Simulation summary

crystal  symmetry  case  method  remark  axial ⁹¹Zr hyperfine coupling b (A∥ = a + 2b) [MHz]
monoclinic O2Zr  #14  H–vacancy complex (H_{i}–v_{O}), charge -2, spin 1/2, on the O site with 4 Zr at a mean 2.21 Å, about C1 symmetry, nucleus: Zr with 1 H at 2.07 Å and 6 O at 2.07 to 2.31 Å, 3.27 Å from the atom with the most spin  r2SCAN on HSE06 geometries  hardly checked against measurements for such a metal; the orbital term is left out, and may be large; the isotropic part lacks core polarization; in a test radical the isotropic part was over 25% off the all-electron value  4.05
HfZrO4  Pc  vacancy of O, polar orthorhombic phase, Hf and Zr in alternate (001) planes, charge -1, spin 1/2, on the O site with 2 Hf and 2 Zr at a mean 2.19 Å, about C1 symmetry, nucleus: Zr with 6 O at 2.10 to 2.42 Å, with the most spin  DD-PBE0 on HSE06 geometries  hardly checked against measurements for such a metal; the orbital term is left out, and may be large; the isotropic part lacks core polarization  7.38